DFT results

When an O atom (bonded to 2 Ga and 2 Zn; 3.25 Å from the defect) at interstitial H (charge -1; as a hydroxyl; nearest metals Ga at 2.3 Å, Ga at 2.4 Å, Ga at 2.7 Å, Zn at 2.7 Å and Zn at 2.7 Å) in amorphous InGaZnO4 is calculated with LAK on r2SCAN geometries (remark: such values missed their lab check; a learned potential made the glass; the structure isn't a minimum in HSE06; it may ionize in a larger cell; metals trap two of the electrons, and in HSE06 such forms are almost never as stable as charge +1; includes a lasting rearrangement of the glass), the quadrupole coupling C_Q of ¹⁷O is -3.12 MHz.